DFT results

When Ta₃Os in Pm3̄n, #223 is calculated with r²SCAN, the shear modulus is 118 GPa and the Young's modulus is 307 GPa.
When Ni₂ZnSi in P2₁/m, #11 is calculated with r²SCAN, the density is 7.57 g/cm³, the energy above competing phases is 111 meV/atom, the cohesive energy is 4.18 eV/atom and the states at Fermi level is 0.42 per eV per atom.
When LiTi₂C in P6₃/mmc, #194 is calculated with r²SCAN, the largest atomic moment is 0.27 μB, the magnetisation is 0.00 T, the size of the spin polarisation at Fermi level is 0.0 % and the lead of parallel spins over the best other order is -10 meV per magnetic atom.
When LiCuAl2Se4 in I-4 is calculated with DD-RSH-CAM with spin-orbit coupling, the theoretical band gap is 3.80 eV.